{"compound": "beta-silicon nitride", "system": "cadmium-for-silicon substitution, net spin 1 μB at charge -1 and 0 μB at charge -2", "method": "DD-r2SCAN", "remark": "such barriers missed their lab check, and real ones can be far lower", "ΔEb for h⁺ capture (Marcus), initial charge state -2 [eV]": 0.37}
{"compound": "TiN(001)/a-HfO2/TiN(001) stack with 5.2 extra O atoms per nm²", "system": "O atom (bonded to 3 Hf at 2.03 to 2.16 Å; 2.2 Å from the defect's centre; 4.1 Å into the amorphous HfO2 from the electrode's outer plane) at an O vacancy (4.2 Å into the amorphous HfO2 from the electrode's outer plane) in a stack", "method": "PBEsol ΔSCF on r2SCAN geometries", "remark": "atoms' shifts narrowly missed their lab check; one small model of the interface; the stack has a lower, rebuilt form; includes a wider rearrangement of the stack; the oxide's binding energies are probably too high", "O 1s core-level binding energy referenced to EF and calibrated against one experimental peak [eV]": 530.63}